First-principles data

Within r2SCAN ΔSCF, Y on Al's site next to a vacancy of O in alpha-Al2O3 (R-3c) (charge 0, atom: O with 3 Al at 1.83 to 1.93 Å and 1 Y at 2.44 Å, 2.4 Å from the defect) (remark: such values missed their lab check) is found to have a binding-energy shift of the O 1s photoemission peak from its position in the defect-free material of -0.56 eV, an O 1s BE shift due to initial-state effects, relative to the perfect lattice of -0.43 eV and a screening contribution to the O 1s binding-energy shift with respect to the pristine crystal of -0.13 eV.

Within LC-ωPBE, a Ga dangling bond (backed by two As and one O) near the interface of Al2O3 on cation-terminated In0.5Ga0.5As(001) (0.5 Å into the In0.5Ga0.5As from interface 1, the upper cation-terminated (001) face of In0.5Ga0.5As against Al2O3, total charge 0, reaction: Ga• + HF → Ga-F + H) (remark: one path at one site in one model; the released atom ends up bonded, not free; an end point may not be fully relaxed; more than one step, with one saddle converged; the path dips below its start; the reactants have a lower arrangement; not checked against measurements) is found to have a forward barrier height of 0.56 eV.

The O-Si pair (OAs–SiGa) in zinc-blende gallium monoarsenide (F4̄3m) (charge -1, spin 1/2, about Cs symmetry, nucleus: As with 4 Ga at 2.43 to 2.53 Å, 2.53 Å from the atom with the most spin, mean of 2 alike) was studied in HSE (remark: this charge is never the stable one; the isotropic part lacks core polarization; in a test radical the isotropic part was over 25% off the all-electron value), where its principal HFCC A(⁷⁵As), smallest in magnitude equals 101 MHz, its arsenic-75 hyperfine tensor eigenvalue with the middle absolute value equals 103 MHz and its ⁷⁵As principal hyperfine coupling constant of largest magnitude equals 133 MHz.

Within PBEsol on HSE06 geometries, Ta on Hf's site next to a vacancy of O in HfZrO4 (Pc) (polar orthorhombic phase, Hf and Zr in alternate (001) planes, charge 0, spin 1/2, on the O site with 2 Hf and 2 Zr at a mean 2.19 Å, about C1 symmetry, nucleus: Hf with 6 O at 2.02 to 2.23 Å, 3.52 Å from the atom with the most spin) is found to have a net spin within the atom's Voronoi cell of 0.027 electrons.

The 14 non-hydroxyl O atoms (those within 4 Å of the defect) at interstitial H (charge +1; as a hydroxyl; nearest metals Zn at 2.5 Å, Zn at 2.6 Å, In at 2.8 Å, In at 2.8 Å and In at 3.2 Å) in In-Ga-Zn oxide (amorphous, 2:1:2 metal atomic ratio) was studied in r²SCAN (remark: not checked against measurements; a learned potential made the glass; includes a lasting rearrangement of the glass; without the cell's charged background, about 0.2 eV higher per unit of positive charge), where its mean initial-state O 1s core-level shift (CLS) in binding energy vs. the same atoms without the defect equals 0.17 eV.

An O atom (bonded to 2 In and 2 Zn; 3.15 Å from the defect) at an O vacancy (charge +2; the missing O was bonded to 3 In and 1 Zn; nearest metals In at 2.2 Å, In at 2.4 Å, Zn at 2.7 Å, In at 2.7 Å and Zn at 2.9 Å) in amorphous In-Ga-Zn oxide (In:Ga:Zn = 3:1:1) was studied in r²SCAN (remark: such values missed their lab check; a learned potential made the glass), where its ¹⁷O quadrupole coupling constant (C_Q) equals -2.22 MHz and its quadrupolar asymmetry equals 0.53.

Within GGA-PBEsol, the band of the C-H stretch of CH bonded to two C and Ir (the lower in wavenumber of 2 such; one mode per cell) at the reacting site after the step RuCp2 → Ru(C5H5)* + C5H5* on bare Ir(111) (1.0 nm² cell) (remark: such values missed their lab check in r2SCAN+rVV10; the product may have lower forms) is found to have a harmonic frequency of 3037 1/cm.

Within rev-vdW-DF2, Ru(101̄1) with subsurface interstitial H (H coverage 15.1 atoms/nm² (10 per cell), most weakly bound atom at its most stable subsurface site within 2.15 Å of the surface, the rest staying adsorbed) is found to have a z(H) − z(top atoms of clean surface) of -1.01 Å, a H–Ru NN distance of 1.86 Å, a d(H–H) to the nearest other atom of the adlayer of 2.46 Å and a net charge on hydrogen (Bader partitioning) of -0.18 e.

the reaction Al(Me-amd)Cl2* → Al(Me-amd)Cl* + Cl* on Al-terminated NiAl(100) (Me-amd: N,N'-dimethylacetamidinate) was studied in RPBE//rev-vdW-DF2, where its activation barrier relative to the adsorbed reactant equals 0.47 eV and its TS energy vs. gas-phase reactant equals -1.04 eV.

Within r²SCAN, a Zn atom (bonded to 4 O; 2.99 Å from the defect) at an O vacancy (charge 0; the missing O was bonded to 2 In and 2 Zn; nearest metals Zn at 1.7 Å, In at 1.8 Å, In at 2.1 Å, Zn at 2.3 Å and Zn at 3.0 Å) in amorphous In-Zn mixed oxide with a molar In-to-Zn ratio of 1:1 (remark: such values missed their lab check; a learned potential made the glass) is found to have an electric quadrupole interaction constant C_Q(⁶⁷Zn) of 26.9 MHz and a quadrupolar asymmetry of 0.51.

Within HISS, O vacancy near the amorphous ZrO₂/amorphous SiO₂ interface (layer: amorphous ZrO₂, distance from interface 2: 0.6 Å, bonded atoms: 1 Si + 2 Zr) (remark: one site in one model; a metastable level in HSE06; a nearby site is lower; a lower state of another sort isn't counted; includes a wider rearrangement of the stack; the same calculation in HSE06 missed its lab check) is found to have a defect level (+1/0) above EV of a-ZrO₂ of 3.19 eV.

Within HSE, Rh on the Ga site (RhGa) in monoclinic gallium sesquioxide (charge +2, spin 1, on the Ga site with 6 O at a mean 2.00 Å, about Cs symmetry) is found to have a sum of Ga atomic spin populations of 0.00 electrons, a sum of O atomic spin populations of 0.92 electrons and a sum of Rh atomic spin populations of 1.08 electrons.

the reaction ScCp3* → Sc(cyclo[CCHCHCHCH])Cp2* + H* on Sc/Si-terminated ScSi(010) (axes c < a < b) was studied in r2SCAN+rVV10//rev-vdW-DF2 (remark: this method puts whole depositions too far uphill; an adsorbate's ring lies on the surface, and has nearly left its metal), where its reaction energy with each species adsorbed separately equals -0.84 eV.

Y-doped tetragonal (P42/nmc) HfO₂ with Y on 12.5% of cation sites and compensating vacancies on 3.12% of O sites (coherent with the (111) plane of the polar phase at -2% biaxial strain, in its own most stable orientation, one SQS supercell (Hf₂₈Y₄O₆₂)) was studied in r2SCAN+rVV10 (remark: not checked against measurements; the tetragonal cell is distorted, and is tetragonal only on average), where its pseudocubic lattice parameter, shortest axis equals 5.086 Å, its median of the three pseudocubic lattice parameters equals 5.095 Å and its longest pseudocubic axis equals 5.104 Å.

Within rev-vdW-DF2, the bond scission of adsorbed COOH that gives CO₂* and H* on rhodium (100) (remark: not checked against measurements) is found to have a reaction energy with each species adsorbed separately of 0.10 eV.

Within RPBE//rev-vdW-DF2, RuCl(CO)₂* → Ru(CO)₂* + Cl* on Al/Ru-terminated RuAl(110) is found to have an activation barrier relative to the adsorbed reactant of 0.48 eV.

Within rev-vdW-DF2, an ordered monolayer of the phosphonic acid C8H19O3P (R-PO(OH)2 → RPO3* + H2, R = octyl) on bare Pt(111) (3.75 molecules per nm², 1 per cell) (remark: not checked against measurements) is found to have a reaction energy per molecule relative to the uncoated surface and gas-phase molecules (negative = favorable) of -0.39 eV, a monolayer formation energy per unit area from the uncoated surface and the gas (negative if favourable) of -1.5 eV/nm² and a bare-substrate work function of 5.99 eV.

Within rev-vdW-DF2, an ordered monolayer of the phosphonic acid C12H24F3O3P (R-PO(OH)2 → RPO3H* + ½ H2, R = 12,12,12-trifluorododecyl) on adsorbate-free Cu(100) surface (3.16 molecules/nm², 1 per cell) (remark: this kind of calculation missed its lab check) is found to have an adlayer thickness from the outermost atom of the uncoated surface to that of the adsorbates, disregarding hydrogen of 13.0 Å.

Y impurity in RuTi (Pm3̄m) (element-rich limits at μi = μi(pure element) or where a vacancy formation energy reaches zero, other compounds neglected) was studied in PBEsol on r2SCAN geometries (remark: the same calculation in r2SCAN missed its lab check; this route is in doubt), where its activation energy for Ti-vacancy-mediated diffusion at equilibrium under Ru-rich conditions, referenced to the most stable site equals 4.62 eV and its equilibrium activation energy Q for diffusion via Ti vacancies in the Ti-rich limit, measured from its lowest-energy site equals 6.13 eV.

Within RPBE//rev-vdW-DF2, SiH₂I₂/C₆H₆-covered tetragonal MoSi₂(112) (Si-terminated, 1.8 C₆H₆/nm²) (periodic surface cell of 1.65 square nanometres) (remark: the same calculation in rev-vdW-DF2 missed its lab check on clean surfaces) is found to have an adsorption energy E_ads (negative = bound) of 0.42 eV.

gaseous Sb(iPr)Cl2 (name: dichloro(isopropyl)antimony) was studied in binary-encounter-Bethe (BEB) theory on Hartree-Fock orbitals with an ωB97M-V threshold (remark: this method missed its lab check), where its maximum total electron-impact ionization cross section equals 18.2 Å².

Within r²SCAN, GaN (space group P63mc) doped with 2.7×10²¹ cm⁻³ In (6.25% of the Ga sublattice) (ordered neutral dopants, r2SCAN lattice parameters of the pristine host, site symmetry 3m) (remark: not checked against measurements) is found to have an average bond length around In of 2.081 Å, a length of the shortest bond to indium of 2.074 Å, a longest bond distance from In to its first coordination shell of 2.102 Å, an off-centre displacement of indium of 0.02 Å and a mean radius R1 of the replaced atom's first coordination shell in the dopant-free host of 1.948 Å.

The C-vacancy pair (CSi–VSi) in 3C-carborundum (lowest-energy configuration for each charge state) was studied in DD-r2SCAN (remark: the spin is unsure; not checked against measurements), where its defect relaxation volume for q = 0 equals -6.4 Å3, its lower bound over defect orientations of the formation energy change per unit tensile biaxial strain in the (001) plane, defect charge 0 equals 50 meV/%, its maximum dE_f/dε over defect orientations for biaxial tensile strain in the (001) plane, charge state 0 equals 164 meV/%, its dE_f/dε for uniaxial stress ∥ [110] (ε > 0 in tension, q = 0, min. over orientations) equals 4 meV/% and its dE_f/dε for uniaxial stress ∥ [110] (ε > 0 in tension, q = 0, max. over orientations) equals 97 meV/%.

Within transition-state theory with Eckart tunneling on ωB97M-V//ωB97X-D3(BJ), the insertion reaction SiF₄ + GeH₂ → GeH₂FSiF₃ in the gas phase (remark: this method missed its lab check on rates; may be far slower at low pressure) is found to have a log10 of the ratio of reaction rate to collision rate at 100 °C in the high-pressure limit of -10.1, a log10 of the ratio of reaction rate to collision rate at 200 °C in the high-pressure limit of -8.7, a log10 of the ratio of reaction rate to collision rate at 300 °C in the high-pressure limit of -7.8 and a log10 of the ratio of reaction rate to collision rate at 400 °C in the high-pressure limit of -7.1.

the reaction H₂* + Cl* → HCl* + H* on Al/Ir-terminated IrAl(110) precovered with 7.8 Cl per nm² (periodic surface cell of 1.02 square nanometres) was studied in rev-vdW-DF2 (remark: not checked against measurements; the layer rearranges into a higher form than its reference, and a lower one may exist), where its reaction energy with each species adsorbed separately equals -0.53 eV.

lone tantalum atom on a free-standing one-layer 1H-MoSe₂ membrane with a small pore of two neighbouring missing Se columns was studied in rev-vdW-DF2 on r2SCAN+rVV10 geometries (remark: not checked against measurements; leaving the opening costs more; at its deepest site the atom has taken the place of one Mo, which it pushed off), where its Eb for penetration through the sheet, from the most stable site equals 0.76 eV.

The Si-vacancy pair (SiY–VY) in C-type yttrium sesquioxide (charge -1, spin 1/2, on the Y site with 6 O at a mean 2.28 Å and the Y site with 6 O at a mean 2.28 Å, about C1 symmetry, nucleus: O with 2 Y at 2.19 to 2.21 Å, with the most spin) was studied in HSE (remark: this charge is never the stable one), where its isotropic part of the ¹⁷O hyperfine tensor equals -37.5 MHz, its anisotropic ¹⁷O hyperfine coupling constant b (A∥ = a + 2b) equals -129 MHz, its ¹⁷O NQCC equals -16.0 MHz, its η_EFG equals 0.04, its net spin within the atom's Voronoi cell equals 0.900 electrons and its Ns↑ − Ns↓ in the atom's PAW sphere equals 0.011 electrons.

An ordered monolayer of the carboxylic acid C13H26O2 (R-COOH → RCOO* + ½ H2, R = dodecyl) on bare θ-TaN(0001), ending in Ta (4.48 molecules per nm², 1 per cell) was studied in BEEF-vdW on rev-vdW-DF2 geometries (remark: not checked against measurements), where its bare-substrate work function equals 5.26 eV.

Li/V co-doped zinc-blende AlN (8.33% Li and 8.33% V, as fractions of cation sites) (σ = 0, single SQS configuration, Al₄₀Li₄V₄N₄₈) was studied in r2SCAN+rVV10 (remark: an electronic state is unsure), where its effective CN of Al equals 3.9, its mean bond length around Al equals 1.885 Å, its effective CN of V equals 3.8, its mean bond length around V equals 1.810 Å, its effective CN of Li equals 3.7 and its mean bond length around Li equals 2.012 Å.

Within r2SCAN with a full core hole, an O atom (neighbours Ga at 1.84 Å (which has 4 O), Ga at 1.88 Å (5 O), In at 2.18 Å (5 O)) in In-Ga-Zn oxide (amorphous, 1:2:1 metal atomic ratio) (quenched structure 5, no defects, broadening of 1 eV, energy axis shifted so the ZnO peak matches experiment) (remark: not checked against measurements; a learned potential made the glass) is found to have an O K-edge XAS peak cross-section (1st of 4 peaks) of 0.89 Mb, an O K-edge XAS intensity at the top of peak 2 of 4 (as a cross section) of 0.95 Mb, an oxygen K-edge X-ray absorption cross section at peak 3 of 4 of 0.64 Mb and an O K-edge NEXAFS peak height (absolute cross section, 4th of 4 peaks) of 0.42 Mb.

Within scalar-relativistic PBE0, an isolated pair of neutral Lu and Pb atoms (lowest electronic state found, classical scattering by the repulsive part of the potential, by centre-of-mass energy) (remark: not checked against measurements) is found to have an elastic momentum-transfer cross section Qm at 100 eV of 5.91 Å², an elastic momentum-transfer cross section Qm at 300 eV of 3.82 Å², an elastic momentum-transfer cross section Qm at 1000 eV of 2.24 Å² and an elastic momentum-transfer cross section Qm at 3000 eV of 1.31 Å².

Within B2GP-PLYP-D3(BJ)//ωB97X-D3(BJ), the gas-phase dissociative electron attachment e⁻ + RhCp(vtms) → Rh(vtms) + Cp⁻ (vtms: vinyltrimethylsilane) (remark: not checked against measurements) is found to have a thermochemical onset at 0 K of 2.07 eV.